DFT results

formula, symmetry, case, method, result
MgZn4SeTe4, Imm2, -1.2% uniaxial strain along [001], r2SCAN meta-GGA, longest distance from Zn to its first shell of neighbours 2.644 Å; mean transverse strain 0.440 %
orthorhombic Cu2ZnSiS4 (CZSiS), Pmn21, -, r2SCAN meta-GGA, longest distance from Zn to its first shell of neighbours 2.365 Å
monoclinic MgZnHg4Se4Te2, Cm, under 2 GPa pressure, r2SCAN meta-GGA, longest distance from Zn to its first shell of neighbours 2.602 Å; change in volume -3.755 %
monoclinic SrZn2F6, C2/m, "(001) biaxial strain, ε = -1.2%", r2SCAN meta-GGA, longest distance from Zn to its first shell of neighbours 2.126 Å; strain normal to the (001) plane 1.268 %
Cd2ZnO3, Cc, at 2.5 GPa, r2SCAN meta-GGA, longest distance from Zn to its first shell of neighbours 1.970 Å; change in volume -2.005 %
SnZn4Se5, Imm2, -, r2SCAN meta-GGA, longest distance from Zn to its first shell of neighbours 2.590 Å
monoclinic ZnN6, P21/c, -0.75% [010] uniaxial strain, r2SCAN+D3(BJ), longest distance from Zn to its first shell of neighbours 2.035 Å; mean transverse strain 0.257 %
orthorhombic Cu2ZnSiS2Se2, Fmm2, -, HSE06 hybrid DFT, longest distance from Zn to its first shell of neighbours 2.464 Å